Simulation summary

| crystal | symmetry | system | theory | remark | result |
|---|---|---|---|---|---|
| Sr2CaBr6 | C2/m | -1.5% uniaxial strain along [001] | PET-OMAD-S+D3(BJ) (machine-learned potential) | - | energy relative to the unstrained cell 0.825 meV/atom; uniaxial stress, positive in tension -0.559 GPa |
| TiSi3C4 | Amm2 | - | DFT-LDA | doubtful: it includes the strain energy of another functional's geometry | formation energy -0.10 eV/atom |